Calculated properties

Within r²SCAN, tetragonal Pt$_2$Si (I4/mmm) (tensile loading in the [001] direction, uniaxial stress state) (remark: not checked against measurements; in r2SCAN an instability sets in before the peak) is found to have an engineering tensile strain at the peak stress of 40 %.